SCAN+rVV10 predicts that AlGa5P2As4 (R3) has a formation energy of -0.4 eV/atom.
r2SCAN-L gives TiIrSi2 (Pmn21) (remark: doubtful: it includes the strain energy of another functional's geometry) a formation energy of -0.5 eV/atom.
hybrid DFT (HSE06) gives Al2Zn2Gd (I4/mmm) a formation energy of -0.4 eV/atom.
DFT (LDA) predicts that CdZnMg4O6 (C2/m) has a formation energy of -2.6 eV/atom.
DFT-PBEsol predicts that Ag3V (Pm-3m) has a formation energy of 0.4 eV/atom.
rev-vdW-DF2 predicts that Ga4LaBa (P6/mmm) has a formation energy of -0.6 eV/atom.
rMS-RPBEl gives ScTiCu4SiAl (P4/mmm) a formation energy of -0.3 eV/atom.
hybrid DFT (HSE06) predicts that SrAuNiZn (R3m) (remark: doubtful: it includes the strain energy of another functional's geometry) has a formation energy of -0.3 eV/atom.
r2SCAN+SOC predicts that In2LaRbBr6 (R3) (remark: doubtful: it includes the strain energy of another functional's geometry) has a formation energy of -1.7 eV/atom.
DFT-PBEsol predicts that La2MgSiO6 (I4/m) has a formation energy of -3.3 eV/atom.
r2SCAN+rVV10 gives LiNaKAsS4 (I-4) a formation energy of -1.1 eV/atom.
DFT (r2SCAN) predicts that BiBa4Sb3O10 (P1) has a formation energy of -2.2 eV/atom.